Calculated properties

According to rev-vdW-DF2//r2SCAN+rVV10, the reaction Mo(CO)6 → Mo(CO)6* (between the inhibitors) at a full inhibitor layer of 2,2,6,6-tetramethyl-3,5-heptanedione (enol) (bound by Hthd → C11H19O2* + ½ H2; 1.3 per nm²) on Mo(110) (clean surface) (lateral cell area: 1.54 nm²) (remark: not checked against measurements; the top may be a constrained point on the way into the layer) has a transition-state energy referenced to the reactants at infinite separation of -0.17 eV and a surface reaction barrier starting from the adsorbed state of 0.17 eV.